Simulation summary

Within r²SCAN+rVV10, Ta49As6Se17 (P1) is found to have an elongation of the equilibrium shape of 1.02, a flatness of the equilibrium shape of 5.09, a share of the equilibrium shape on its main form of face of 72 %, a mean surface energy of the equilibrium shape of 0.75 J/m², a formation energy of a 5 nm particle of -0.298 eV per atom and a sphericity of the equilibrium shape of 0.58.